Computed values

The reaction Si-CH3 + HBr → Si-Br + CH4 of one molecule with one Si-CH3 bond in hydrogenated amorphous silicon carbide (SiC:H) with 42% H (modelled as Si40C44H60) (at one 1.89 Å bond picked as typical, with the attacked Si bonded to 4 C, and the leaving C to 3 H and 1 Si at angles of 111°, 111° and 112° to the bond, with the molecule beside it, before it reacts) was studied in r²SCAN+rVV10 (remark: the glass is a bond-switching model), where its distance from the attacked Si to the leaving C equals 1.88 Å, its distance from the attacked Si to the molecule's Br equals 3.98 Å, its distance from the molecule's Br to the transferred H equals 1.51 Å and its distance from the leaving C to the transferred H equals 3.92 Å.